Computed values

[ωB97X-D3(BJ)] the gas-phase silylation WF6 + SiH4 → W(SiH3)F5 + HF: W-F distance (reacting bond in the first reactant) = 1.84 Å, W-F Mayer bond order (reacting bond in the first reactant) = 1.09, Hirshfeld charge on the W in the first reactant = 0.99 e, H-Si distance (reacting bond in the second reactant) = 1.48 Å, H-Si Mayer bond order (reacting bond in the second reactant) = 0.96
[ωB97X-D3(BJ)] TS of the protolysis WF6(g) + HN(CH3)2(g) → W(N(CH3)2)F5(g) + HF(g), S = 0 pathway: W-F distance (breaking bond) = 2.58 Å, W-F Mayer bond order (breaking bond) = 0.23, H-N distance (breaking bond) = 1.50 Å, H-N Mayer bond order (breaking bond) = 0.20, W-N distance (forming bond) = 2.06 Å, W-N Mayer bond order (forming bond) = 0.96
[ωB97X-D3(BJ)] gas-phase reaction WF6 + cyclo[CH2SiH2CH2SiH2] → W(CH2SiH2CH2SiH2F)F5, second reactant: a molecular model of a carbosilane ring of two Si; surface modeled: a low-k organosilicate: W-F distance (reacting bond in the first reactant) = 1.84 Å, W-F Mayer bond order (reacting bond in the first reactant) = 1.09, Hirshfeld charge on the W in the first reactant = 0.99 e, Si-C distance (reacting bond in the second reactant) = 1.89 Å, Si-C Mayer bond order (reacting bond in the second reactant) = 1.03, Hirshfeld charge on the Si at the reaction site in the second reactant = 0.34 e
[ωB97X-D3(BJ)] transition state for WF6 + Si(OCH3)(OSiH3)3 → W(CH3O)F5 + SiF(OSiH3)3 in the gas phase, singlet path; second reactant: a molecular model of a methoxy group; surface modeled: silica: W-F distance (breaking bond) = 2.08 Å, W-F Mayer bond order (breaking bond) = 0.49, Si-O distance (breaking bond) = 1.81 Å, Si-O Mayer bond order (breaking bond) = 0.71, W-O distance (forming bond) = 2.07 Å, W-O Mayer bond order (forming bond) = 0.64
[ωB97X-D3(BJ)] gaseous WF2Cl⁺, triplet, cation of: chlorodifluorotungsten (remark: a ground state's spin is unsure): W-F distance (center to ligand) = 1.790 Å, W-Cl distance = 2.178 Å, Cl-W-F angle = 111 degrees, F-W-F angle = 137 degrees
[ωB97X-D3(BJ)] metathesis reaction WF6 + AlCl3 → WClF5 + AlCl2F in the gas phase: W-F distance (reacting bond in the first reactant) = 1.84 Å, W-F Mayer bond order (reacting bond in the first reactant) = 1.09, Hirshfeld charge on the W in the first reactant = 0.99 e, Al-Cl distance (reacting bond in the second reactant) = 2.07 Å, Al-Cl Mayer bond order (reacting bond in the second reactant) = 1.27, Hirshfeld charge on the Al in the second reactant = 0.54 e
[ωB97X-D3(BJ)] an intermediate of the gas-phase ligand exchange WF6 + AlH3 → WHF5 + AlH2F, singlet, with both the old and the new bonds: W-F distance (bond that the reaction breaks) = 2.15 Å, W-F Mayer bond order (bond that the reaction breaks) = 0.40, Al-H distance (bond that the reaction breaks) = 1.77 Å, Al-H Mayer bond order (bond that the reaction breaks) = 0.31, W-H distance (bond that the reaction forms) = 1.81 Å, W-H Mayer bond order (bond that the reaction forms) = 0.61
[ωB97X-D3(BJ)] gas-phase WF6 + SiCl3 → WF5 + SiCl3F abstraction transition state, on the doublet potential energy surface: W-F distance (breaking bond) = 1.88 Å, W-F Mayer bond order (breaking bond) = 0.89, Si-F distance (forming bond) = 2.59 Å, Si-F Mayer bond order (forming bond) = 0.12
[ωB97X-D3(BJ)] activated complex through which WF6 and Si2H6 exchange ligands in the gas phase to form WHF5 and SiH3SiH2F, S = 0 pathway: W-F distance (breaking bond) = 2.06 Å, W-F Mayer bond order (breaking bond) = 0.54, Si-H distance (breaking bond) = 1.66 Å, Si-H Mayer bond order (breaking bond) = 0.44, W-H distance (forming bond) = 1.82 Å, W-H Mayer bond order (forming bond) = 0.49
[ωB97X-D3(BJ)] gaseous WF(OH), name: fluoro(hydroxo)tungsten (remark: a ground state's spin is unsure): W-F distance = 1.846 Å, W-O distance = 1.815 Å, F-W-O angle = 179 degrees
[ωB97X-D3(BJ)] transition state for WF6 + Si(CH3)(OSiH3)3 → W(CH3)F5 + SiF(OSiH3)3 in the gas phase, singlet path; second reactant: a molecular model of a methyl; surface modeled: a low-k organosilicate: W-F distance (breaking bond) = 2.04 Å, W-F Mayer bond order (breaking bond) = 0.55, Si-C distance (breaking bond) = 2.09 Å, Si-C Mayer bond order (breaking bond) = 0.56, W-C distance (forming bond) = 2.37 Å, W-C Mayer bond order (forming bond) = 0.61
[ωB97X-D3(BJ)] pre-reaction complex for the gas-phase abstraction reaction WF6 + SiCl3 → WF5 + SiCl3F, total electron spin 1/2: W-F distance (bond that the reaction breaks) = 1.84 Å, W-F Mayer bond order (bond that the reaction breaks) = 1.05, Si-F distance (bond that the reaction forms) = 3.25 Å, Si-F Mayer bond order (bond that the reaction forms) = 0.00
[ωB97X-D3(BJ)] the transition state of the gas-phase ligand exchange WF6 + SiH2I2 → WF5I + SiH2FI, singlet path: W-F distance (breaking bond) = 2.18 Å, W-F Mayer bond order (breaking bond) = 0.36, Si-I distance (breaking bond) = 2.71 Å, Si-I Mayer bond order (breaking bond) = 0.62, W-I distance (forming bond) = 2.80 Å, W-I Mayer bond order (forming bond) = 0.75
[ωB97X-D3(BJ)] gaseous WF4(OH)⁺, singlet, cation of: tetrafluoro(hydroxo)tungsten: W-F distance (center to ligand) = 1.805 Å, W-O distance = 1.752 Å, smallest F-W-F angle = 86 degrees, largest F-W-F angle = 150 degrees, smallest F-W-O angle = 105 degrees, largest F-W-O angle = 107 degrees
[ωB97X-D3(BJ)] gaseous WF6, name: tungsten hexafluoride: W-F distance (center to ligand) = 1.835 Å, smallest F-W-F angle = 90 degrees, largest F-W-F angle = 180 degrees
[ωB97X-D3(BJ)] the gas-phase ligand exchange WF6 + SiH2Cl2 → WHF5 + SiHCl2F: W-F distance (reacting bond in the first reactant) = 1.84 Å, W-F Mayer bond order (reacting bond in the first reactant) = 1.09, Hirshfeld charge on the W in the first reactant = 0.99 e, Si-H distance (reacting bond in the second reactant) = 1.47 Å, Si-H Mayer bond order (reacting bond in the second reactant) = 0.94, Hirshfeld charge on the Si in the second reactant = 0.35 e
[ωB97X-D3(BJ)] gaseous WF4Cl⁺, singlet, cation of: chlorotetrafluorotungsten: W-F distance (center to ligand) = 1.802 Å, W-Cl distance = 2.143 Å, smallest Cl-W-F angle = 105 degrees, largest Cl-W-F angle = 107 degrees, smallest F-W-F angle = 86 degrees, largest F-W-F angle = 150 degrees
[ωB97X-D3(BJ)] product complex (PC) for the ligand exchange WOF4(g) + Si2H6(g) → WH(O)F3(g) + SiH3SiH2F(g), multiplicity = 1: W-F distance (bond that the reaction breaks) = 2.45 Å, W-F Mayer bond order (bond that the reaction breaks) = 0.14, Si-H distance (bond that the reaction breaks) = 3.84 Å, Si-H Mayer bond order (bond that the reaction breaks) = 0.00, W-H distance (bond that the reaction forms) = 1.72 Å, W-H Mayer bond order (bond that the reaction forms) = 0.94
[ωB97X-D3(BJ)] encounter complex of WF6 and HN(CH3)2 in the gas-phase protolysis yielding W(N(CH3)2)F5 and HF, multiplicity = 1: W-F distance (bond that the reaction breaks) = 1.88 Å, W-F Mayer bond order (bond that the reaction breaks) = 0.98, H-N distance (bond that the reaction breaks) = 1.02 Å, H-N Mayer bond order (bond that the reaction breaks) = 0.95, W-N distance (bond that the reaction forms) = 2.32 Å, W-N Mayer bond order (bond that the reaction forms) = 0.50
[ωB97X-D3(BJ)] transition state of the gas-phase reaction WF6 + SiH3OSiOSiH3 → W(SiF(OSiH3)2)F5, singlet path; second reactant: a molecular model of a twofold Si, which is a silylene; surface modeled: silica: W-F distance (breaking bond) = 1.93 Å, W-F Mayer bond order (breaking bond) = 0.85, W-Si distance (forming bond) = 2.59 Å, W-Si Mayer bond order (forming bond) = 0.78, Si-F distance (forming bond) = 2.54 Å, Si-F Mayer bond order (forming bond) = 0.10
[ωB97X-D3(BJ)] product complex of the gas-phase reaction WF6 + Si(OOH)(OSiH3)3 → W(OOSi(OSiH3)3)F5 + HF, singlet; second reactant: a molecular model of a hydroperoxide; surface modeled: silica: W-F distance (bond that the reaction breaks) = 3.98 Å, W-F Mayer bond order (bond that the reaction breaks) = 0.03, H-O distance (bond that the reaction breaks) = 3.32 Å, H-O Mayer bond order (bond that the reaction breaks) = 0.00, W-O distance (bond that the reaction forms) = 1.94 Å, W-O Mayer bond order (bond that the reaction forms) = 0.98
[ωB97X-V] intermediate in the gas-phase ligand-exchange reaction WOF4 + AlH(CH3)2 → WH(O)F3 + Al(CH3)2F, singlet state, after bond formation but before bond cleavage: W-F distance (bond that the reaction breaks) = 2.23 Å, W-F Mayer bond order (bond that the reaction breaks) = 0.27, Al-H distance (bond that the reaction breaks) = 1.93 Å, Al-H Mayer bond order (bond that the reaction breaks) = 0.24, W-H distance (bond that the reaction forms) = 1.81 Å, W-H Mayer bond order (bond that the reaction forms) = 0.68
[ωB97X-D3(BJ)] activated complex through which WF6 and Al(CH3)3 exchange ligands in the gas phase to form W(CH3)F5 and Al(CH3)2F, S = 0 pathway: W-F distance (breaking bond) = 1.94 Å, W-F Mayer bond order (breaking bond) = 0.71, Al-C distance (breaking bond) = 1.99 Å, Al-C Mayer bond order (breaking bond) = 0.92, W-C distance (forming bond) = 3.22 Å, W-C Mayer bond order (forming bond) = 0.20
[ωB97X-D3(BJ)] activated complex through which WF6 and Al(CH3)2Cl exchange ligands in the gas phase to form WClF5 and Al(CH3)2F, spin multiplicity 1, reaction step 1/2: W-F distance (bond that the reaction breaks) = 1.94 Å, W-F Mayer bond order (bond that the reaction breaks) = 0.70, Al-Cl distance (bond that the reaction breaks) = 2.17 Å, Al-Cl Mayer bond order (bond that the reaction breaks) = 0.91, W-Cl distance (bond that the reaction forms) = 3.35 Å, W-Cl Mayer bond order (bond that the reaction forms) = 0.21
[ωB97X-D3(BJ)] transition state for WF6 + SiCl(OSiH3)3 → WClF5 + SiF(OSiH3)3 in the gas phase, singlet path; second reactant: a molecular model of a chloride; surface modeled: silica: W-F distance (breaking bond) = 2.13 Å, W-F Mayer bond order (breaking bond) = 0.41, Si-Cl distance (breaking bond) = 2.37 Å, Si-Cl Mayer bond order (breaking bond) = 0.56, W-Cl distance (forming bond) = 2.48 Å, W-Cl Mayer bond order (forming bond) = 0.70
[ωB97X-D3(BJ)] metathesis reaction WOF4 + AlH(CH3)2 → WH(O)F3 + Al(CH3)2F in the gas phase: W-F distance (reacting bond in the first reactant) = 1.85 Å, W-F Mayer bond order (reacting bond in the first reactant) = 1.02, Hirshfeld charge on the W in the first reactant = 1.01 e, Al-H distance (reacting bond in the second reactant) = 1.59 Å, Al-H Mayer bond order (reacting bond in the second reactant) = 0.94, Hirshfeld charge on the Al in the second reactant = 0.55 e
[ωB97X-D3(BJ)] product complex of the gas-phase reaction WF6 + Si(OH)(OSiH3)3 → W(OSi(OSiH3)3)F5 + HF, singlet; second reactant: a molecular model of a lone silanol; surface modeled: silica: W-F distance (bond that the reaction breaks) = 3.81 Å, W-F Mayer bond order (bond that the reaction breaks) = 0.03, H-O distance (bond that the reaction breaks) = 2.82 Å, H-O Mayer bond order (bond that the reaction breaks) = 0.00, W-O distance (bond that the reaction forms) = 1.81 Å, W-O Mayer bond order (bond that the reaction forms) = 1.33
[ωB97X-D3(BJ)] gas-phase TS for protolytic formation of WClF5 from WF6 and HCl with release of HF, S = 0 pathway: W-F distance (breaking bond) = 2.08 Å, W-F Mayer bond order (breaking bond) = 0.59, H-Cl distance (breaking bond) = 1.47 Å, H-Cl Mayer bond order (breaking bond) = 0.60, W-Cl distance (forming bond) = 2.63 Å, W-Cl Mayer bond order (forming bond) = 0.56
[ωB97X-D3(BJ)] gaseous WFCl2⁻, quintet, anion of: dichlorofluorotungsten (remark: a ground state's spin is unsure): W-F distance = 1.969 Å, shortest W-Cl distance (center to ligand) = 2.368 Å, longest W-Cl distance (center to ligand) = 2.406 Å, Cl-W-Cl angle = 143 degrees, smallest Cl-W-F angle = 88 degrees, largest Cl-W-F angle = 130 degrees
[ωB97X-D3(BJ)] gas-phase insertion transition state [WF6···SiH2]‡ leading to W(SiH2F)F5, S = 0 pathway: W-F distance (breaking bond) = 1.91 Å, W-F Mayer bond order (breaking bond) = 0.80, W-Si distance (forming bond) = 3.34 Å, W-Si Mayer bond order (forming bond) = 0.15, Si-F distance (forming bond) = 2.19 Å, Si-F Mayer bond order (forming bond) = 0.21
[ωB97X-D3(BJ)] gaseous WF(NH2), name: amidofluorotungsten (remark: a ground state's spin is unsure): W-F distance = 1.850 Å, W-N distance = 1.897 Å, F-W-N angle = 153 degrees
[ωB97X-D3(BJ)] metathesis reaction WF6 + BCl3 → WClF5 + BCl2F in the gas phase: W-F distance (reacting bond in the first reactant) = 1.84 Å, W-F Mayer bond order (reacting bond in the first reactant) = 1.09, Hirshfeld charge on the W in the first reactant = 0.99 e, B-Cl distance (reacting bond in the second reactant) = 1.74 Å, B-Cl Mayer bond order (reacting bond in the second reactant) = 1.33, Hirshfeld charge on the B in the second reactant = 0.16 e